{"formula": "monoclinic β polymorph of Ga2O3 (C2/m) with Ga-site Sb doping (site fraction 8.33%, dopant density 3.2×10²¹/cm³)", "case": "dopants: neutral and periodic, site neighbors: 6 O, lattice: undoped r2SCAN, site symmetry: m, SOC: off", "xc": "TASK on r2SCAN geometries", "remark": "not checked against measurements", "calculated mean energy of the in-gap dopant band (VBM = 0) [eV]": 2.56, "calculated bottom of the impurity band in the band gap, measured from the valence band maximum [eV]": 2.06, "calculated upper edge of the in-gap impurity band relative to the VBM [eV]": 2.74, "electron occupancy of the impurity band in the bandgap [%]": 100, "Sb character of the in-gap impurity band [%]": 35, "weight of the in-gap impurity band on the neighbors of Sb [%]": 55}
{"formula": "heavily doped InP (F-43m) with 1.56% substitution of P by O ([O] = 3.1×10²⁰ cm⁻³)", "case": "neutral dopant repeated periodically, cell clamped at the dopant-free r2SCAN+rVV10 lattice, SO coupling ignored", "xc": "r²SCAN", "remark": "not checked against measurements; its carriers are neither clearly free nor bound", "calculated mean energy of the in-gap dopant band (VBM = 0) [eV]": 1.00, "calculated bottom of the impurity band in the band gap, measured from the valence band maximum [eV]": 0.50, "calculated upper edge of the in-gap impurity band relative to the VBM [eV]": 1.12, "electron occupancy of the impurity band in the bandgap [%]": 50, "O character of the in-gap impurity band [%]": 6, "weight of the in-gap impurity band on the neighbors of O [%]": 37}
{"formula": "monoclinic β polymorph of Ga2O3 (C2/m) with Ga-site La doping (site fraction 4.17%, dopant density 1.6×10²¹/cm³)", "case": "dopants: neutral and periodic, site neighbors: 6 O, lattice: undoped r2SCAN, site symmetry: m, SOC: off", "xc": "LAK on r2SCAN geometries", "remark": "not checked against measurements", "calculated mean energy of the in-gap dopant band (VBM = 0) [eV]": 0.12, "calculated bottom of the impurity band in the band gap, measured from the valence band maximum [eV]": 0.06, "calculated upper edge of the in-gap impurity band relative to the VBM [eV]": 0.17, "electron occupancy of the impurity band in the bandgap [%]": 100, "La character of the in-gap impurity band [%]": 7, "weight of the in-gap impurity band on the neighbors of La [%]": 53}
{"formula": "3C-SiC (F-43m) with Ge on 1.56% of the C sites (7.6×10²⁰ cm⁻³)", "case": "periodic array of neutral dopants, at the undoped r2SCAN lattice, no spin-orbit coupling", "xc": "HSE06 on r2SCAN geometries", "remark": "not checked against measurements; the valence band edge is ill-defined", "calculated mean energy of the in-gap dopant band (VBM = 0) [eV]": 0.41, "calculated bottom of the impurity band in the band gap, measured from the valence band maximum [eV]": 0.33, "calculated upper edge of the in-gap impurity band relative to the VBM [eV]": 0.51, "electron occupancy of the impurity band in the bandgap [%]": 100, "Ge character of the in-gap impurity band [%]": 24, "weight of the in-gap impurity band on the neighbors of Ge [%]": 17}